DFT results

## Sr2Mn2SnO8 in C2/m, at 300 K
r2SCAN+U results
median free path ℓ of the phonons that carry heat: 63 nm
median vg of heat-carrying phonons: 3.2 km s⁻¹
median lifetime of heat-carrying phonons: 17 ps